DFT results

4H-SiC channel with an amorphous Si0.7Zn0.3O1.7 dielectric / dielectric-dependent PBE0 (remark: a learned potential made the glass) / calculated gate dielectric bandgap: 7.600 eV
GaN channel with an amorphous Mg0.6Nb0.4O1.6 dielectric / dielectric-dependent PBE0 (remark: a learned potential made the glass) / calculated gate dielectric bandgap: 5.961 eV
SiGe channel with an amorphous Hf0.7Mg0.3O1.24N0.31 dielectric / dielectric-dependent PBE0 (remark: a learned potential made the glass; this method failed its lab check) / calculated gate dielectric bandgap: 4.770 eV
amorphous Al0.7Ta0.3O1.8 on monolayer MoTe2 / dielectric-dependent PBE0 (remark: a learned potential made the glass; this method failed its lab check) / calculated gate dielectric bandgap: 6.644 eV
amorphous BaO on InP / dielectric-dependent PBE0 (remark: a learned potential made the glass; this method failed its lab check) / calculated gate dielectric bandgap: 3.696 eV
InSb channel with an amorphous Al2Mg2O5 dielectric / dielectric-dependent PBE0 (remark: a learned potential made the glass; this method failed its lab check) / calculated gate dielectric bandgap: 6.593 eV
4H-SiC channel with an amorphous AlDyO3 dielectric / dielectric-dependent PBE0 (remark: a learned potential made the glass; 4f levels left out) / calculated gate dielectric bandgap: 6.302 eV
amorphous Hf0.8Nb0.2O1.8N0.2 on 4H-SiC / dielectric-dependent PBE0 (remark: a learned potential made the glass) / calculated gate dielectric bandgap: 4.902 eV